* Pd2InSn [P4/mmm], on the lattice of Pd2InAl: r²SCAN (remark: doubtful) ⟨vF⟩ 8.400 10⁵ m/s, free-carrier plasma energy in the c direction 6.782 eV